According to hybrid DFT (HSE06), the (10-11) face of Ta7V6 in R-3m, No. 166 (12.9 Å thin film) has a DOS near EF (about ±0.2 eV) of 0.651 states/eV per atom.
According to DFT (r2SCAN), a two-dimensional crystal of Sn2Te2Se in R-3m, No. 166 (layer count 2) (remark: doubtful: the k-mesh, or the interpolation on it, may be too coarse) has a DOS near EF (about ±0.2 eV) of 0.426 states/eV per atom.